With PET-OMAD-S+D3(BJ) (machine-learned potential), we obtain for cubic Sr3AsBr3 (Pm-3m) a frequency of the lowest Γ-point optical mode (negative values denote imaginary frequencies) of 25.59 1/cm.

With HSE06, we obtain for cubic AgAt (silver astatide) (F-43m) a theoretical direct band gap of 1.479 eV.